Calculated properties

With DFT (PBEsol), we obtain for Cd2SnSiO6 (Fm-3m) a N(E) within ~0.2 eV of E_F of 0.015 states/eV per atom.

With LAK, we obtain for Ti3Co3Ge2Si (P-6) a N(E) within ~0.2 eV of E_F of 0.668 states/eV per atom.

With DFT (PBE), we obtain for CdSiSb2 (P4/mmm) (on the lattice of CuSiSb2) a N(E) within ~0.2 eV of E_F of 0.453 states/eV per atom.

Calculations on ordered Cd0.5Hg0.5O (P4/mmm) (+2.4% biaxial strain in the (001) plane, other dimensions held) with DFT (PBE) yield a N(E) within ~0.2 eV of E_F of 0.156 states/eV per atom, a mean Fermi velocity ⟨v_F⟩ of 3.504 10⁵ m/s, a strain energy E_s of 11.14 meV atom⁻¹ and an average of the two in-plane principal stresses (tension taken as positive) of 5.066 GPa.

Calculations on ordered ZnSe0.5Te0.5 (R-3m) with DFT (PBE) yield a N(E) within ~0.2 eV of E_F of 0.285 states/eV per atom and a mean Fermi velocity ⟨v_F⟩ of 5.755 10⁵ m/s.

Calculations on Ge7C (P3m1) with GFN1-xTB (tight binding) yield a N(E) within ~0.2 eV of E_F of 0.124 states/eV per atom, a C11 of 92.51 GPa, a C12 of 112.8 GPa, a C13 of 56.31 GPa, a C33 of 159.0 GPa and a C44 of 24.09 GPa.

With DFT (PBEsol), we obtain for LaAgPb5 (P4/mmm) (+0.75% biaxial strain in the (001) plane) a N(E) within ~0.2 eV of E_F of 0.450 states/eV per atom and an average of the two in-plane principal stresses (tension taken as positive) of 0.257 GPa.

Calculations on TaNb3C2N2 (R-3m) (+0.8% biaxial strain in the (0001) plane) with DFT (PBE) yield a N(E) within ~0.2 eV of E_F of 0.410 states/eV per atom, a strain energy E_s of 2.160 meV atom⁻¹ and an average of the two in-plane principal stresses (tension taken as positive) of 4.033 GPa.

Calculations on TaSiCSn (R3m) with vdW-DF-C09 yield a N(E) within ~0.2 eV of E_F of 0.538 states/eV per atom and a mean Fermi velocity ⟨v_F⟩ of 4.682 10⁵ m/s.

Calculations on indium monosulfide (Fm-3m) with r2SCAN+D3(BJ)-ATM+SOC yield a N(E) within ~0.2 eV of E_F of 0.463 states/eV per atom.

Calculations on Zr5Al2C3 (R-3m) with LAK yield a N(E) within ~0.2 eV of E_F of 0.276 states/eV per atom.

With DFT (PBE), we obtain for a two-dimensional crystal of IrAsI (+3% biaxial strain in its plane) a N(E) within ~0.2 eV of E_F of 0.796 states/eV per atom.

Calculations on ordered VS0.5Se1.5 (P3m1) (on the lattice of Mo2SSe3) with DFT (PBEsol) yield a N(E) within ~0.2 eV of E_F of 0.393 states/eV per atom, a spin polarisation near the Fermi level of -20.68 % and a maximum local spin moment of 0.895 Bohr magnetons.

Calculations on HfN (P63/mmc) (started as NiAs type) with DFT (PBEsol) yield a N(E) within ~0.2 eV of E_F of 0.364 states/eV per atom, a mean Fermi velocity ⟨v_F⟩ of 5.557 10⁵ m/s and a total energy with respect to the P63/mmc structure of 346.6 meV atom⁻¹.

With MS2, we obtain for MgZnSe2 (P4/mmm) (+6.75% shear strain between [110] and [001]) (remark: doubtful) a N(E) within ~0.2 eV of E_F of 0.112 states/eV per atom.

With DFT (PBE), we obtain for CoCuAl3 (I4mm) a N(E) within ~0.2 eV of E_F of 0.390 states/eV per atom.

With DFT (PBEsol), we obtain for Sc6CoTe2 (P-62m) a N(E) within ~0.2 eV of E_F of 1.240 states/eV per atom.

With r2SCAN+D4, we obtain for Ga2NSb (P-4m2) (remark: doubtful) a N(E) within ~0.2 eV of E_F of 0.322 states/eV per atom.

Calculations on CaPd5 (P6/mmm) (-1.6% biaxial strain in the (0001) plane) with DFT (r2SCAN) yield a N(E) within ~0.2 eV of E_F of 0.826 states/eV per atom, a strain energy E_s of 6.456 meV atom⁻¹ and an average of the two in-plane principal stresses (tension taken as positive) of -3.713 GPa.

With DFT (r2SCAN), we obtain for a two-dimensional crystal of Ge2P2Te (remark: doubtful) a N(E) within ~0.2 eV of E_F of 0.352 states/eV per atom.

With r2SCAN+rVV10, we obtain for Ti2Pd3AlI2 (I-4m2) a N(E) within ~0.2 eV of E_F of 0.768 states/eV per atom.

With AM05, we obtain for BeHg3O4 (I-42m) (remark: doubtful) a N(E) within ~0.2 eV of E_F of 0.095 states/eV per atom.

Calculations on HgZn2PBi (P4mm) with DFT (PBE) (remark: doubtful) yield a N(E) within ~0.2 eV of E_F of 0.302 states/eV per atom.

With DFT (PBE), we obtain for VSnS3Se (P3m1) a N(E) within ~0.2 eV of E_F of 0.269 states/eV per atom, a spin polarisation near the Fermi level of 87.06 % and a maximum local spin moment of 1.444 Bohr magnetons.